## Mo₃VS₅Se₃ (P3m1)
PBE+D3(BJ) results
a-axis length: 3.196 Å
unit-cell edge length c: 24.38 Å
density: 5.666 g cm⁻³
average distance from each atom to its closest neighbor: 2.418 Å

## WSeTe, sheet
LDA results
lowest zone-center optical phonon frequency (negative if imaginary): 141.4 cm^-1

## ordered AlTe₀.₅Se₀.₅ (P6₃mc)
r²SCAN+D3(BJ) results
volume per atom: 28.0 Å^3/atom

## full-Heusler MoCo₂Si
AM05 results
net magnetic moment μ: 0.38 μB per atom

## InBN₂ (R3m)
PBEsol results
theoretical smallest valence-to-conduction band gap at the same k-point: 0.844 eV

## Na₂Al₂SiSb (P4mm)
PET-OMat-S (machine-learned potential) results
G_VRH: 13.84 GPa
VRH Young's modulus: 35.74 GPa
elastic stiffness c11: 50.38 GPa
elastic stiffness c12: 20.72 GPa
elastic stiffness c13: 17.05 GPa
elastic stiffness c33: 47.05 GPa

## NiBi₂ (P31m)
PBEsol results
theoretical band-gap energy: 0.00 eV

## ZrTiNb₄N₆ (C2)
r2SCAN results
a-axis length: 5.492 Å
unit-cell edge length b: 9.207 Å
unit-cell edge length c: 5.381 Å
density: 7.630 g cm⁻³
average distance from each atom to its closest neighbor: 2.158 Å
lattice angle β of the conventional cell: 107.9 degrees

## fluorite-type PtSn₂ (Fm3̄m), using the PtIn₂ cell parameters
PBEsol results
remark: without LO-TO splitting
highest optical phonon frequency at Γ: 156 cm^-1

## ZrHf₂SSe₅ (P3m1), uniaxial strain ∥ [0001]: +1%, transverse dimensions constant
HSE06@PBE results
theoretical smallest valence-to-conduction band gap at the same k-point: 2.155 eV

## NiVBiO₆ (Cc)
RPBE results
remark: doubtful: it includes the strain energy of another functional's geometry
formation enthalpy: -1.15 eV/atom

## RuIr (R3̄m)
PW91 results
theoretical band-gap energy: 0.00 eV